Computed values

We ran PBE on Co2Sc2N3Cl3 in P-6m2 (remark: not the ground state; doubtful) and found that its maximum local spin moment is 1.955 Bohr magnetons.
We ran PBE on Ir5VMg2C2 in P4/mbm and found that its maximum local spin moment is 0.110 Bohr magnetons.
We ran PBE+U on Zn5Gd4Ge6 in Cmc21 and found that its maximum local spin moment is 6.900 Bohr magnetons.
We ran PBE on Sb2FeGaO6 in R3 (-4.5% biaxial strain in the (0001) plane, other dimensions held) and found that its maximum local spin moment is 3.912 Bohr magnetons, its strain-induced change in total energy is 44.74 meV/atom and its average in-plane stress (σxx + σyy)/2 (tensile > 0) is -12.94 GPa.
We ran r2SCAN on a 2D form of MnCl3 and found that its maximum local spin moment is 4.460 Bohr magnetons.
When YFeO3 in P63/mmc (+3% biaxial strain in the (0001) plane) is calculated with SCAN (remark: not the ground state), the maximum local spin moment is 4.112 Bohr magnetons.
We ran r2SCAN on V2Tl4O7 in P-3m1 and found that its maximum local spin moment is 0.000 Bohr magnetons.
When Sn2FeK2O6 in C2221 is calculated with r2SCAN, the maximum local spin moment is 3.700 Bohr magnetons.